Crystal & Method & Remark & ΔEr (each adsorbed species calculated separately) [eV] \\
\hline
decomposition of surface-bound C2H4 to surface-bound CH2CH and hydrogen adatom on Ru(10-11) & rev-vdW-DF2 & not checked against measurements & -0.28 \\